According to r²SCAN, Cr4NbSc (F-43m, No. 216) has an occupation n_3d per Sc atom of 1.8, a scandium 3d band centre (filled states only, Fermi level at zero) of -1.48 eV, an occupation n_4d per Nb atom of 4.3, a niobium 4d band centre (filled states only, Fermi level at zero) of -1.63 eV, an occupation n_3d per Cr atom of 5.1 and a chromium 3d band centre (filled states only, Fermi level at zero) of -1.78 eV.